KVN2 in I-42d, #122 by r²SCAN -> atomic volume 15.9 Å3/atom
LiN3 in R-3m, #166 by r²SCAN -> formation energy per atom -0.16 eV per atom; vs lab value: LiN3 (C2/m): formation enthalpy 10.8 kJ/mol (298 K)
Sr3Pb3Fe2O12 in R3 by r2SCAN+U -> atomic volume 13.5 Å3/atom
RhPtSi2 in P21/m, #11 by r²SCAN -> formation energy per atom -0.83 eV per atom
Sc2Ni2Si in Fdd2, #43 by r²SCAN -> formation energy per atom -0.70 eV per atom
LaPt2Sn2 in C2/m, #12 by r²SCAN -> volumetric mass density 10.94 g cm⁻³, energy above the lowest-energy combination of other phases 83 meV/atom, cohesive energy per atom 5.27 eV per atom, total density of states (TDOS) at E_F 0.50 per eV per atom
LiLuO2 in I41/amd, #141 by HSE06 -> computed E_g 5.89 eV
Ca3PCl3 in Pm-3m, #221 by PBE -> computed smallest valence-to-conduction band separation at the same k-point 1.85 eV
BaMgS2 in Cmcm, #63 by r2SCAN+rVV10 -> atomic volume 26.0 Å3/atom
WReBeC2 in R-3m, #166 by r²SCAN -> computed E_g 0.00 eV
SrP2O6 in C2, #5 by r²SCAN -> r2SCAN electronic dielectric constant 2.47
KLaMgMoO6 in P21/m, #11 by r²SCAN -> computed smallest valence-to-conduction band separation at the same k-point 2.63 eV
CrVO4 in Pna21, #33 by r2SCAN+U -> magnetization M 0.50 μB/atom
LaGa2Ge2 in R-3m, #166, no spin by r²SCAN -> atomic volume 23.2 Å3/atom
Rb2Cr3O6 in P-31m by PBE+U -> atomic volume 14.1 Å3/atom
Ba2ZnN2 in I4/mmm, #139 by PBE -> formation energy per atom -0.45 eV per atom
RbBaSb in F-43m, #216 by r2SCAN+rVV10 -> formation energy per atom -0.91 eV per atom
Sr2Os3B5 in C2 by PBE -> atomic volume 14.8 Å3/atom
Fe2ZnP2 in P-4m2 by r2SCAN+rVV10 -> atomic volume 15.9 Å3/atom
Fe5Co2Ge in Fmmm, #69 by PBE -> atomic volume 11.7 Å3/atom
CsBaBiO4 in I4mm, #107 by r²SCAN -> computed E_g 1.52 eV
CaAl2Se4 in Cccm by HSE06 -> computed smallest valence-to-conduction band separation at the same k-point 4.07 eV
Gd4TeSeS4 in P2/m, #10 by r2SCAN+D3 -> formation energy per atom -2.20 eV per atom
CuTi2O5 in Cc, #9 by r2SCAN+U -> maximum local magnetic moment 0.62 μ_B, volume magnetization μ_0M 0.00 T, lowest energy among non-FM spin configurations, referenced to FM -14 meV per magnetic atom